Task: estimate the r²SCAN result for YAgZnAl2 in I4mm (on the lattice of YCuZnAl2).
Answer: calculated energy gap 0.00 eV

Task: estimate the HSE result for Hf₂MoTiN₂ in Amm2.
Answer: DOS within ~0.2 eV of EF 0.335 states/eV per atom